* CaZnW2O8 in I-4: DFT-PBEsol conduction-band effective mass 0.90 m_e
* magnesium iodide in No. 166: HISS conduction-band effective mass 0.54 m_e
* MgV2Cl6 in C2/m: DFT (LDA) (remark: not the ground state; doubtful) conduction-band effective mass 2.03 m_e
* KCsSiH₆ in No. 216: PBEsol+D3(BJ) conduction-band effective mass 0.45 m_e
* Ag₃CuSc₄O₈ in No. 166: DFT-PBEsol conduction-band effective mass 0.62 m_e
* Cd₂Mg₂TeS₃ in No. 8: GLLB-SC conduction-band effective mass 0.24 m_e
* GaAlGe₄Sb₂ in No. 82: DFT-r2SCAN (remark: doubtful: the gap is so narrow that the bands may be inverted) conduction-band effective mass 0.13 m_e
* SnAg₂BeTe₄ in No. 82: DFT-r2SCAN conduction-band effective mass 0.23 m_e
* RuCs₂O₂Cl₄ in No. 139: r2SCAN+rVV10 (remark: doubtful) conduction-band effective mass 8.45 m_e
* potassium tetrachloroferrate(III) in No. 14: DFT (LDA) (remark: doubtful) conduction-band effective mass 5.81 m_e
* half-Heusler SnCoTa: DFT-r2SCAN conduction-band effective mass 1.21 m_e
* Rb2CuAuIBr5 in Fmm2: DFT-r2SCAN conduction-band effective mass 0.29 m_e
* AlPtMnTi in No. 216: r2SCAN+rVV10 conduction-band effective mass 0.95 m_e
* 2H-SnS2 in P-3m1, sheet, 2 layers: PBEsol+D3(BJ) conduction-band effective mass 0.38 m_e
* SrLaCuSe3 in P21/m: DFT-r2SCAN conduction-band effective mass 0.54 m_e
* ZnMgSrSb₂O₈ in No. 143: DFT-PBEsol conduction-band effective mass 0.41 m_e